According to HSE06-D3(BJ)//r2SCAN+rVV10, the reaction N-H* + MoCl5 → N-MoCl4* + HCl at a full inhibitor layer of hexafluoroacetylacetone (enol) (bound by Hhfac + NH2* → C5HO2F6* + NH3; 1.7 per nm²), less one molecule per cell, on a-Si3N4 with 4.3 NH2/nm² and 4.3 NH/nm² (1.16 nm² cell) (remark: not checked against measurements; its edge-sharing tetrahedra may be unusually reactive; one patch of a glass that a learned potential made; the slab has a lower form) has a TS energy relative to separated reactants of -0.21 eV, an activation energy from the adsorbed state of 1.25 eV, an inhibitor-induced shift in transition-state energy (inhibited minus uninhibited surface, each at its best site) of 1.05 eV, a reaction energy to the adsorbed products, relative to the separated reactants of -0.83 eV and a ΔEr for non-interacting reactants going to non-interacting products of -0.66 eV. At the PBEsol on rescaled r2SCAN geometries (VASP) level, hafnium on a germanium site at a coherent twin boundary (CTB) on (111) in Ge in Fd-3m (charge 0) (remark: not checked against measurements) shows a ΔE_seg (site adjacent to the fault plane, nearest position, negative = segregation favored) of -0.153 eV. At the r²SCAN level, an O atom (bonded to 1 In, 1 Ga and 2 Zn; 3.66 Å from the defect) at interstitial H (charge -1; as H on metal; nearest metals Zn at 1.8 Å, In at 1.9 Å, Zn at 2.5 Å, Ga at 2.8 Å and In at 3.1 Å) in low-density amorphous InGaZnO4 (5.53 g/cm³) (remark: such values missed their lab check; a learned potential made the glass; usually not the lowest form at this charge) shows a NQCC C_Q for ¹⁷O of 3.62 MHz and an EFG asymmetry parameter η of 0.69. At the r2SCAN+rVV10 level, 1,3-dimethylimidazol-2-ylidene adsorbed on bare α-MoO3(010) (coverage 0.77 per nm², intact) shows a shortest C(adsorbate)-O(surface) bond length of 1.27 angstrom and a largest Δd(C-N) on adsorption of -0.014 angstrom. According to PBEsol ΔSCF on r2SCAN+rVV10 geometries, a Cl atom (bonded to H, and to W of the surface) of intact adsorbed HCl on clean W(110) (coverage 0.88 per nm²) (remark: its lab check passed, but had no case like this; at best metastable, as a reacted form is lower) has a Cl 2p3/2 binding energy (referenced to the Fermi level, calibrated to one measured line) of 200.68 eV. At the HSE level, carbon ad-atom on a single freestanding sheet of 2H-phase WSe2 (remark: the same atoms are lower as another defect; not checked against measurements) shows a formation energy when neutral (from graphite) of 6.17 eV. According to HSE, interstitial H near the interface of nitrided SiO2 on the polar faces of 4H-SiC (3.5 Å into the amorphous SiO2 from interface 1, the Si face, (0001), of 4H-SiC against nitrided SiO2, bonded to 1 O at charge +1, bonded to 1 Si at charge -1) (remark: one site in one model) has a net spin polarization N↑ − N↓ in charge state 0 of 1 Bohr magnetons, a Q(H) from IAO analysis, charge state 0 of 0.00 e and a max. Hirshfeld spin per atom (H, q = 0) of 0.86 Bohr magnetons. According to r²SCAN, an O monovacancy next to a Cl substitutional on O in alpha-Al2O3 (in its lowest form at each charge) (remark: the supercell may bias an open shell's anisotropy; not checked against measurements) has an algebraically smallest eigenvalue of Pij, the elastic dipole tensor, in the 0 charge state (positive if the crystal expands) of 16.3 eV, a second-largest principal component of the elastic dipole tensor for charge state 0 (positive if the defect expands the lattice) of 24.4 eV and a P1 in the 0 charge state (elastic dipole principal values ordered P1 ≥ P2 ≥ P3, positive for dilatation of the crystal) of 26.0 eV.